SiH2I2 adsorbed on Si(111), with one CH3 on each top Si atom, coverage 0.87 per nm², intact by ωB97M-V//r2SCAN+rVV10 (remark: not checked against measurements) -> adsorption energy, defined as E(adsorbate/surface) − E(surface) − E(free adsorbate) -0.41 eV